Simulation summary

| Compound | Symmetry | System | Method | Remark | Result |
|---|---|---|---|---|---|
| Mo2C | Pbcn | vacancy-mediated migration of Na, on Mo's site, paired with a vacancy of Mo, axes a < c < b, rich limits set by the pure elements or spontaneous vacancies, ignoring other compounds | PBEsol on r2SCAN geometries | the same calculation in r2SCAN missed its lab check; diffusion in real samples may be far faster | Mo-rich activation energy for diffusion via equilibrium vacancies 5.69 eV; C-rich activation energy for diffusion via equilibrium vacancies 5.39 eV |
| amorphous In-Ga oxide (In:Ga = 3:1) | - | In atom (bonded to 6 O; 2.92 Å from the defect) at interstitial H (charge -1; as H on metal; nearest metals In at 1.8 Å, Ga at 2.1 Å, In at 2.7 Å, In at 2.9 Å and In at 3.3 Å) | HSE06 on r2SCAN geometries | such values missed their lab check, which had only other elements; a learned potential made the glass; usually not the lowest form at this charge; the sign means little, as η is near 1 | ¹¹⁵In quadrupolar coupling constant C_Q -177 MHz |
| wurtzite AlN | P63mc | vanadium (V, which isn't a vacancy) on Al's site, charge -1, spin 3/2, about C1 symmetry, nucleus: V with 4 N at 2.06 to 2.11 Å, part of the defect and with the most spin | HSE06 | transition-metal guests' couplings missed their lab check; the orbital term is left out, and may be large | smallest-magnitude principal value of the ⁵¹V hyperfine tensor -67.0 MHz; middle ⁵¹V HFC tensor eigenvalue (sorted by absolute value) -89.3 MHz; largest-magnitude principal value of the ⁵¹V hyperfine tensor -107 MHz; core-polarization contribution to the isotropic ⁵¹V hyperfine coupling constant -204 MHz |
| ligand-exchange reaction Mo(C3H5)(C5H5)(CO)2 + Al(CH3)2Cl → MoCl(C5H5)(CO)2 + Al(CH2CHCH2)(CH3)2 in the gas phase | - | - | PBE0-D3(BJ)//ωB97X-D3(BJ) | not checked against measurements; one step's saddle wasn't found in DFT | enthalpy of the singlet transition state for step 1 of 2 relative to the separated reactants at 298 K 97.5 kJ mol⁻¹ |
| InF3(01-12) | - | reaction In* + 3 F* + CF3COOH(g) → In vacancy + InF2(CF3COO)(g) + HF(g) at a top In atom (originally bonded to 6 F), 1.17 nm² cell | ωB97M-V//r2SCAN+rVV10 | r2SCAN+rVV10 missed its lab check on which materials etch | overall energy of reaction per atom etched 4.37 eV |
| amorphous In-Zn oxide (In:Zn = 1:1) | - | O atom (bonded to 3 In and 1 Zn; 3.42 Å from the defect) at an O vacancy with one H 4.6 Å away (charge -1; as H on metal; the missing O was bonded to 3 In and 1 Zn; the metals nearest to the vacant site are In at 1.7 Å, In at 2.3 Å, In at 2.5 Å, In at 2.5 Å and Zn at 3.5 Å) | HSE06 on r2SCAN geometries | such values missed their lab check; a learned potential made the glass; it may ionize in a larger cell; metals trap two of the electrons, and in HSE06 such forms are almost never as stable as charge +1 | ¹⁷O quadrupole coupling constant (C_Q) -1.47 MHz |
| Ta2Si | I4/mcm | free-standing 1.17 nm thick (101) film, 18 atomic layers, both faces Ta-terminated and cut 0.34 Å above the next Si layer | r2SCAN | - | DOS at EF 0.745 states/(eV atom) |
| fluorinated alpha-Al2O3 (1-102) bearing 8.2 on-top F/nm² and 8.2 bridge-bonded F/nm² | - | recoil ejection of AlF from the surface, kick along the outward normal to the group AlF as a whole, which has 3 Al-O and 2 Al-F bonds to the surface and whose Al lies 1.57 Å below the highest atom, 1.22 nm² cell at 0 K, one trajectory after a recoil of 15.79 eV | r2SCAN molecular dynamics | - | peak force opposing AlF ejection 4.56 eV/Å; increase in AlF height at maximum force F_max 1.32 Å; ejection angle from the surface normal as the AlF clears the surface 7 deg; surface-parallel component of the AlF translational energy at escape 0.06 eV; rotational and vibrational kinetic energy of AlF on leaving the surface 0.03 eV; total kinetic energy of the slab atoms at the moment the AlF comes clear 1.78 eV |
| ordered Hf0.5Zr0.5O2 | Pc | Zn_Hf, polar orthorhombic phase, Hf and Zr in alternate (001) planes, charge -1, spin 1/2, about C1 symmetry, nucleus: Hf with 7 O at 2.02 to 2.26 Å, 2.26 Å from the atom with the most spin | DD-PBE0 on HSE06 geometries | this charge is never the stable one; the isotropic part lacks core polarization | isotropic component of the ¹⁷⁷Hf hyperfine tensor -14.8 MHz; ¹⁷⁷Hf anisotropic hyperfine parameter b (A∥ = a + 2b) -0.62 MHz |
| bixbyite In2O3 | Ia-3 | Cd_In, on the In site with 6 O neighbours at a mean 2.19 Å, net spin 1 μB at charge 0 and 0 μB at charge -1 | DD-r2SCAN | such values missed their lab check | spectral width of the emission at T = 0 K (e⁻ capture, initial q = 0) 0.44 eV |
| α-PdCl2(110) surface | - | reaction Pd* + Cl* + Hhfac(g) → Pd(hfac)* + HCl(g) at a top Pd atom (originally bonded to 4 Cl), 1.55 nm² cell | RPBE//r2SCAN+rVV10 | not checked against measurements | reaction energy of the ligand's uptake 1.05 eV |
| O-deficient orthorhombic Pca2_1 HfO2 with uncompensated vacancies on 3.12% of the O sites | - | clamped to the polar phase's (001) plane at +2% biaxial strain, in its own lowest orientation, Hf32O62 cell | r2SCAN | not checked against measurements | ΔE vs. polar Pca21 film -9.3 meV per formula unit |
| 2-atom niobium cluster on oxygen-covered Mo(110) (1/2 monolayer, three-fold hollows, 2×1) | - | lowest form found, including any reaction with the surface | r2SCAN+rVV10 | this method missed its lab check; it reacts with the surface, and a lower structure may well be missing | per-atom dissociation energy of the supported cluster into isolated adatoms 1.14 eV; E_form per atom (vs. bulk metal) 0.13 eV; per-atom atomization energy of the supported cluster, to free atoms and the bare surface 6.63 eV |
| InAs | - | Ni_i, in the growth that favours it most, with chemical potentials relative to the elements of -0.21 eV for Ni | r2SCAN+rVV10 with HSE06 band edges | a lower state may be missing; not checked against measurements | formation energy at the VBM for charge state +1 1.30 eV; E_form (EF at midgap) 1.51 eV |
| amorphous InZnO_x (In/Zn = 1/2) | - | In atom (bonded to 4 O and 1 H; to 5 O without the defect; 1.86 Å from the defect) at an O vacancy holding two H (charge 0; as two H on metals; the missing O was bonded to 2 In and 1 Zn; nearest metals Zn at 1.8 Å, In at 1.9 Å, In at 2.4 Å, In at 3.1 Å and Zn at 3.6 Å) | r2SCAN | not checked against measurements; a learned potential made the glass; with the core hole its sign may differ | initial-state contribution to the In 1s binding energy shift from the average over In atoms in the defect-free film 0.70 eV; initial-state In 1s core-level binding energy shift relative to the same atom in the defect-free structure 0.77 eV |
| Hf0.5Zr0.5O2 (orthorhombic, (100) orientation) on SiO2 (amorphous) | - | O vacancy with added N (charge -1; 0.3 Å into the orthorhombic Hf0.5Zr0.5O2 from the interface; nearest its centre are N at 0.0 Å, Si at 1.6 Å and Hf at 2.0 Å) in a stack | PBEsol on HSE06 geometries | atoms' shifts narrowly missed their lab check; one small model of the interface; the alloy is an ordered stand-in | O 1s ΔBE due to the defect (initial state, single atom, r = 3.4 Å from the defect centre) -0.27 eV; O 1s ΔBE due to the defect (initial state, single atom, r = 3.5 Å from the defect centre) -0.23 eV; O 1s ΔBE due to the defect (initial state, single atom, r = 3.6 Å from the defect centre) -0.38 eV; Si 2p ΔBE due to the defect (initial state, single atom, r = 3.6 Å from the defect centre) -0.28 eV |
| HfO2 in the tetragonal P42/nmc structure with Ag replacing 6.25% of the cations, charge-balanced by vacancies on 4.69% of the O sites | - | stress-free, one quasi-random Hf30Ag2O61 cell | r2SCAN+rVV10 | the tetragonal cell is distorted, and is tetragonal only on average | density 10.246 g/cc; ω_eff of the polar phonons 259 cm-1 |
| amorphous In-Ga-Zn oxide (In:Ga:Zn = 3:2:1) | - | Ga atom (bonded to 4 O; 3.25 Å from the defect) at an O vacancy holding one H (charge -1; as H on metal; the missing O was bonded to 1 In, 1 Ga and 1 Zn; nearest metals Zn at 1.9 Å, Ga at 1.9 Å, In at 2.2 Å, Ga at 3.2 Å and In at 3.7 Å) | LAK on r2SCAN geometries | such values missed their lab check; a learned potential made the glass; metals trap two of the electrons, and in HSE06 such forms are almost never as stable as charge +1; the sign means little, as η is near 1 | NQCC C_Q for Ga-71 19.5 MHz |
| Si(110), with one H on each top Si atom | - | etch step (*Si)(*SiH)2Si(CH3) + H2O(g) → (*Si)(*SiH)Si(CH3)(OH) + *SiH2 (H2O breaking the Si-Si chain bond), 1.25 nm² cell | HSE06-D3(BJ)//r2SCAN+rVV10 | r2SCAN+rVV10 missed its lab check on barriers | ΔE‡ relative to the adsorbed reactants 2.69 eV; transition-state energy relative to the separated reactants 2.51 eV; reverse activation barrier 1.72 eV |
| β-Si3N4(0001) (6.0 NH2/nm², 6.0 NH/nm²) | - | C atom (in C4FeO4; bonded to O and Fe; one of 4 alike) of the adsorbed product of the step Fe(CO)5 → Fe(CO)4* + CO, coverage 0.67 per nm² | r2SCAN ΔSCF on r2SCAN+rVV10 geometries | its lab check passed, but had no case like this; the product may have lower forms; less sure, as electrons probably drifted into a level that the hole pulls down | C 1s core-level binding energy (CLBE, from the surface's pre-adsorption vacuum level, aligned to one measured peak) 290.78 eV |
| reaction Mo((CH3)3CN)2(CH3NCH2)(N(CH3)2)* → Mo((CH3)3CN)2(N(CH3)2)* + CH3NCH2* on Mo/Si-terminated tetragonal MoSi2(110) | - | - | harmonic transition-state theory on rev-vdW-DF2 | this method missed its lab check on barriers; the barrier may be too low, as DFT didn't follow the whole path | log10 of the forward rate coefficient in s⁻¹ at 200 °C 8.7; log10 of the forward rate coefficient in s⁻¹ at 300 °C 9.5; log10 of the forward rate coefficient in s⁻¹ at 400 °C 10.1; log10 of the reverse rate constant in s⁻¹ at 300 °C, per site at unit coverages -3.2 |
| tetragonal SrTiO3 | I4/mcm | Ag on Ti's site, charge -2, spin 1/2, about Ci symmetry, nucleus: Ti with 6 O at 1.84 to 2.01 Å, 3.89 Å from the atom with the most spin, mean of 2 alike | DD-PBE0 on HSE06 geometries | hardly checked against measurements for such a metal; some of the distortion may be the host's own | ⁴⁷Ti Fermi contact term a_iso -9.71 MHz; A_dip(⁴⁷Ti) (A∥ = A_iso + 2A_dip) -1.68 MHz |
| 4L MoSe2 (AbA BaB AcA CaC) | - | sites lettered from the bottom, anions in capitals | optB86b-vdW | not checked against measurements; sensitive to the choice of valence shells | interlayer binding energy per van der Waals gap 25.22 meV Å⁻² |
| ZrO2 in the amorphous state | - | reaction Zr-O + H2S → Zr-SH + H-O of one molecule with one Zr-O bond, at one 1.96 Å bond picked for a low product, with the attacked Zr bonded to 6 O, and the leaving O to 2 Zr at an angle of 146° to the bond | transition-state theory on r2SCAN+rVV10 | not checked against measurements; a learned potential made the glass; other bonds change too; the search is unsure in glasses with a metal; no tunnelling or back reaction | log10 of the first-order rate constant in s⁻¹ at 400 °C for a molecule adjacent to the bond 9.7; log10 of the reaction rate per bond in s⁻¹ at 400 °C, in equilibrium with the gas at 1 bar -6.1; log10 of the first-order rate constant in s⁻¹ at 900 °C for a molecule adjacent to the bond 11.2; log10 of the reaction rate per bond in s⁻¹ at 900 °C, in equilibrium with the gas at 1 bar -1.5 |